DFT results

| Compound | Case | Method | Remark | Free-surface segregation energy, ΔE_seg^FS, relative to interstitial solute in bulk Ru, for the lowest-energy site on either fracture surface (negative = segregation favored) [eV] |
|---|---|---|---|---|
| H at the (10-11)[1-210] symmetric tilt grain boundary in hcp Ru | one solute atom per 0.66 nm² | r²SCAN | not checked against measurements | -1.02 |